At the HSE06 on r2SCAN geometries level, the recoil ejection of Cl from the surface of H/Si(100)-(2×1) (1 H per dimer atom, then H → Cl at 0.8 nm⁻²) (chlorine at the very top of the slab, attached through 1 Cl–Si bond, recoiling perpendicularly outward, 0 K, 1.18 nm² cell) (remark: the same calculation in r2SCAN missed its lab check on differences between elements' cohesive energies) shows a frozen-atom removal energy (to take neutral Cl far away with every atom frozen) of 4.16 eV.